Simulation summary

## Cd2ZnSSe2 (I-4m2, no. 119), neutral S interstitial, 30-atom host supercell, chemical potentials taken from the elemental phases
DFT (r2SCAN) results
E_f: 1.3 eV